First-principles data

MgSc3O in Cmcm | DFT (PBEsol) | formation energy from the elements: -1.2 eV/atom
HfFeAuSi2 in I-4m2 | PET-OMat-S (machine-learned potential) | formation energy from the elements: -0.3 eV/atom